crystal, system, theory, remark, position of the +2/+1 charge transition level relative to the valence-band maximum of 4H-SiC [eV]
"a C dangling bond (backed by three C, a C on a Si site of the top layer) with P in place of the C near the interface of SiO2 on the polar faces of 4H-SiC (model 4)", "1.1 Å into the 4H-SiC from interface 1, the Si face, (0001), of 4H-SiC against SiO2", hybrid DFT (HSE06), one site in one model; one charge is only metastable; this method missed its lab check, -0.15